Computed values

tetragonal Al₂BaHfO₆ (P4/mmm)
functional: LAK
volume: 10.6 Å³/atom

monoclinic ordered Ga₀.₁₂₅Al₀.₈₇₅P (Pm), -2% uniaxial strain along [010]
functional: LDA
mean electron mass: 0.32 m_e

NbWO4 (Cmmm), +2.25% uniaxial strain along [001]
functional: GGA-PBE
calculated band gap: 0.00 eV

monoclinic ordered W₀.₁₂₅Mo₀.₈₇₅ (P2/m), +1.6% biaxial strain in the (100) plane
functional: EAM (force field)
energy relative to the unstrained cell: 11.17 meV/atom
mean in-plane stress, positive in tension: 7.045 GPa

orthorhombic CNTaW (Pmm2), +3% uniaxial strain along [001]
functional: GGA-PBE
longest distance from Ta to its first shell of neighbours: 2.286 Å
mean transverse strain: -0.617 %

tetragonal GeO₈SiSn₂ (I-4)
functional: MACE-MPA-0+D3(BJ) (machine-learned potential)
energy of formation: -2.06 eV/atom

tetragonal Ba₂NbO₆Zr (P4/mmm)
functional: GGA-PBE
density of states within about 0.2 eV of the Fermi level: 0.236 states/eV per atom

MgZn7O8 (P3m1), -2% biaxial strain in the (0001) plane
functional: PET-OMAD-S (machine-learned potential)
volume: 11.6 Å³/atom